[r²SCAN] AgCd2AlS4 (space group I-42m, tetragonal): m*_DOS,e = 0.21 m_e, DOS effective mass md* for holes = 5.43 m_e, minimum interband spacing to the next-higher band over near-edge electron states = 1.66 eV, lightest principal electron mass = 0.21 m_e, maximum directional electron effective mass = 0.22 m_e, abs(Ec↑ − Ec↓) = 0.00 eV
[r2SCAN+rVV10, without spin-orbit coupling, at 300 K] MgGa2SiAs4 (space group I-4, tetragonal): m*_DOS,e = 0.18 m_e, DOS effective mass md* for holes = 1.15 m_e
[r²SCAN] Mg4TiN4 (space group P-1): m*_DOS,e = 0.52 m_e, DOS effective mass md* for holes = 4.94 m_e, minimum interband spacing to the next-higher band over near-edge electron states = 0.71 eV, lightest principal electron mass = 0.36 m_e, maximum directional electron effective mass = 0.94 m_e, abs(Ec↑ − Ec↓) = 0.00 eV
[r2SCAN+rVV10] Cd2AsBr (space group I-42d, tetragonal): m*_DOS,e = 0.11 m_e, DOS effective mass md* for holes = 3.25 m_e, minimum interband spacing to the next-higher band over near-edge electron states = 2.07 eV, lightest principal electron mass = 0.12 m_e, maximum directional electron effective mass = 0.12 m_e, abs(Ec↑ − Ec↓) = 0.00 eV